{"formula": "NiAu4Cu5", "sg": "P4/mmm", "case": "(110) surface, 8.2 Å film", "xc": "AM05", "work function [eV]": 4.8}
{"formula": "PtPd8Sn2", "case": "(001) film, about 12 Å thick (on the ordered crystal's own axes)", "xc": "DFT-r2SCAN", "work function [eV]": 4.8}
{"formula": "Hf2Ti2GeSi7", "sg": "C2", "case": "Zn substituting for Ge, 1 in 4", "xc": "HISS", "electronic density of states near the Fermi level (within about 0.4 eV) [states/eV per atom]": 0.280}
{"formula": "MgZn2Te3", "sg": "Cc", "xc": "PET-OMat-S (machine-learned potential)", "volume per atom [Å3/atom]": 31}